ordered Zn0.75Cd0.25O [Pm-3m] by DFT-r2SCAN (remark: doubtful: the cell and its end members may not have kept one structure) => mixing energy relative to CdO and ZnO in the Fm-3m structure 100.6 meV/atom